DFT results

1. hcp hafnium (P6₃/mmc): PET-OMAD-S (machine-learned potential) lowest optical phonon frequency at Γ (imaginary shown as negative) 76.43 cm^-1